First-principles data

Q: What does r²SCAN give for Cd3Zn2S3Te2 (R3m, rhombohedral) (remark: doubtful: the gap is so narrow that the bands may be inverted)?
A: The electron effective mass is 0.12 m_e.

Task: estimate the GGA-PBEsol result for Cr4AgHgSe8 (F-43m) (spins tetrahedral).
Answer: magnetic moment 0.00 μB/atom

Task: estimate the PET-OMAD-S+D3(BJ) (machine-learned potential) result for ZrHf2S5Se (P3m1, trigonal).
Answer: formation energy -1.64 eV/atom

Q: What does GGA-PBEsol give for FeMn3Pt3 (P1)?
A: The density of states within about 0.4 eV of the Fermi level is 1.005 states/eV per atom and the largest spin moment on one atom is 3.326 μB.

Task: estimate the GGA-PBEsol result for Li5NI2 (Immm, orthorhombic).
Answer: lowest optical phonon at the zone centre (negative if imaginary) 59.87 cm⁻¹, mean electronic relative permittivity 4.375 and long-wavelength refractive index (mean over directions) 2.092

Q: What does GGA-PBEsol give for CaCsI3 (Cmcm, orthorhombic)?
A: The volume is 42.4 Å³/atom.

Task: estimate the r²SCAN result for Sc2AsSb (Imma, orthorhombic).
Answer: volume 23.0 Å³/atom

Task: estimate the DD-r2SCANH result for Rb2KNF6 (Fm-3m).
Answer: calculated smallest direct gap 6.631 eV